Task: estimate the r2SCAN+rVV10 result for a surface O atom (bonded to Si, and to Hf of the adsorbate; 0.4 Å below the adsorbate-free surface's top heavy atom) beside the adsorbed product of the step O-Hf(C5H5)(NMe2)2* + N2H4 → O-Hf(C5H5)(NMe2)(NHNH2)* + HNMe2 (earlier: HfCp(NMe2)3 binds at O-H and loses NMe2 as HNMe2) on α-cristobalite SiO2(101) with 4.9 single silanols per nm² (coverage 0.61 per nm²) (remark: the product may have lower forms).
Answer: bond length d(O-Si) 1.60 angstrom and bond length between surface O and adsorbate Hf 1.97 angstrom